Computed values

[ωB97M-V//r²SCAN+rVV10] Si(100)-(2×1) with two H per dimer, one on each dimer atom, inhibitor layer of 3-hexyne (bound by hexyne + H* → C6H11*), surface cell area 1.18 nm² (remark: r2SCAN+rVV10 missed its lab check on layers' densities and losses; this layer may not form): mean reaction energy of the molecules added between 0 and 0.8 per nm² = -2.11 eV, mean reaction energy of the molecules added between 0.8 and 1.7 per nm² = -2.25 eV, mean reaction energy of the molecules added between 1.7 and 2.5 per nm² = -2.30 eV, mean reaction energy of the molecules added between 2.5 and 3.4 per nm² = -1.95 eV, mean reaction energy of the molecules added between 3.4 and 4.2 per nm² = -0.60 eV
[r²SCAN+rVV10] a-HfO2 with a surface OH coverage of 6.7 per nm², inhibitor layer of acetylacetone (enol) (bound by Hacac + OH* → C5H7O2* + H2O), surface cell area 1.19 nm² (remark: this method missed its lab check on layers' densities and losses; one patch of a glass that a learned potential made): mean reaction energy of the molecules added between 0 and 0.8 per nm² = -0.73 eV, mean reaction energy of the molecules added between 0.8 and 1.7 per nm² = -0.56 eV, mean reaction energy of the molecules added between 1.7 and 2.5 per nm² = -0.67 eV, mean reaction energy of the molecules added between 2.5 and 3.3 per nm² = -0.37 eV, mean reaction energy of the molecules added between 3.3 and 4.2 per nm² = 0.62 eV